crystal & symmetry & case & method & remark & E_f [eV atom⁻¹] \\
\hline
Ba2FeWO6 & I4/mmm & - & PBE+U & - & -2.68 \\
ordered In0.25Ga0.5Al0.25Sb & P1 & P1-ordered, unlike-pair fraction 67% & rSCAN & doubtful: it includes the strain energy of another functional's geometry & -0.23 \\
Nb2Zr3Al & R32 & - & PET-OMat-S (machine-learned potential) & - & 0.03 \\
Ta2Mo3Co3 & Amm2 & - & PBE & - & 0.15 \\
Li4BN2Cl & P4/mmm & - & PBEsol & - & -0.90 \\
InGaAl6N8 & C2/m & - & PBE & doubtful: it includes the strain energy of another functional's geometry & -0.92 \\
AgInSn & F-43m & - & PBE+D3(BJ) & - & 0.13 \\
In2BN3 & P6_3mc & - & PET-OMat-S (machine-learned potential) & - & 0.21 \\